First-principles data

GaInSeTe, sheet, -1.2% in-plane biaxial strain by PBE0@PBE (remark: doubtful) => electron affinity 3.7 eV
GeS, sheet, +2.4% in-plane uniaxial strain perpendicular to the shortest lattice vector, other dimensions fixed by DFT-PBEsol => electron affinity 3.4 eV
GeSe, sheet by DFT (LDA) => electron affinity 3.6 eV
GeSe4Sn3, sheet by DFT (LDA) (remark: doubtful) => electron affinity 3.8 eV
Ga3P2N, sheet by HSE06@PBE => electron affinity 3.2 eV
S2W, sheet by MS2 => electron affinity 3.9 eV
Sb2SeTe2, sheet, uniaxial strain of +1% parallel to the shortest primitive vector, no Poisson relaxation by HSE06@PBE (remark: doubtful) => electron affinity 4.4 eV
Sb2Te2S, sheet by DFT-PBE => electron affinity 4.3 eV
OSn, sheet by DFT-PBE => electron affinity 2.3 eV
FeCl3, sheet by DFT-HSE06 => electron affinity 5.6 eV
S2Sn, sheet by PW91 => electron affinity 5.3 eV
Bi2Te3, sheet by revPBE => electron affinity 4.5 eV
S3SeTi2, sheet, uniaxial strain of +2% parallel to the shortest primitive vector, no Poisson relaxation by DFT-PBE => electron affinity 5.9 eV
Pb2Si4As3P3, sheet by DFT-PBEsol (remark: doubtful) => electron affinity 4.5 eV
Sb2Te3, sheet, -1.6% uniaxial strain along a shortest lattice vector by DFT (LDA) => electron affinity 4.3 eV
Bi4PbSnTe8, sheet by HSE06@PBE (remark: doubtful) => electron affinity 5.1 eV
Bi2GeTe4, sheet, +3% in-plane biaxial strain by DFT-PBEsol => electron affinity 4.7 eV
Mg4I5Br3, sheet, +3% biaxial strain in its plane by DFT-PBE => electron affinity 3.0 eV
Cl6FeSc, sheet, -1% in-plane biaxial strain by rSCAN => electron affinity 6.4 eV
MoSSe, sheet by DFT-PBEsol (remark: doubtful) => electron affinity 4.4 eV
MoSe2, sheet, on the lattice of MoS2 by DFT (LDA) => electron affinity 4.0 eV
BiPS3, sheet by HSE06@PBE => electron affinity 4.6 eV
MoTe4W, sheet, +1.6% in-plane biaxial strain by DFT-PBEsol => electron affinity 3.9 eV
SeTeW, sheet by PW91 (remark: doubtful) => electron affinity 3.8 eV
CdI2, sheet by PBE+D3(BJ) => electron affinity 3.6 eV
Ga5InSeTe5, sheet, +0.75% in-plane biaxial strain by DFT-PBEsol (remark: doubtful) => electron affinity 3.9 eV
CoCl2, sheet by DFT-r2SCAN => electron affinity 5.4 eV
GeS4Sb2, sheet by DFT-PBE (remark: doubtful) => electron affinity 5.0 eV
In2SSe, sheet by PBE+D3(BJ) (remark: doubtful) => electron affinity 4.5 eV
PtS4Zr, sheet by SCAN => electron affinity 5.2 eV
Bi4GeSnTe8, sheet, uniaxial ε = -1% along the shortest lattice translation by DFT-PBE => electron affinity 3.5 eV
PtS2, sheet, same cell size and shape as PtSe2 by DFT-PBE => electron affinity 4.8 eV